α-cristobalite SiO2(101) with 4.9 single silanols per nm², those unreacted O-H bonds that were held in place (5 per cell) around the step O-HfCl(OH)2* + H2O → O-Hf(OH)3* + HCl (earlier: HfCl4 binds at O-H and loses Cl as HCl, then H2O replaces the grafted group's Cl with OH, releasing HCl (twice)), 1.6 nm² cell by finite-field PBEsol (remark: not checked against measurements; each bond is taken as a local mode) → summed infrared intensity of their stretches (before the step, field normal to the surface) 321 km/mol
Si(110) with adsorbed H covering the rest of the surface, those unreacted Si-H bonds that were held in place (9 per cell) around the step GeH4(g) → GeH3* + H* (at two bonded surface atoms (bare Ge and bare Ge)), in-plane cell area of 1.3 nm² by finite-field PBEsol (remark: not checked against measurements; each bond is taken as a local mode) → summed infrared intensity of their stretches (before the step, field normal to the surface) 65 km/mol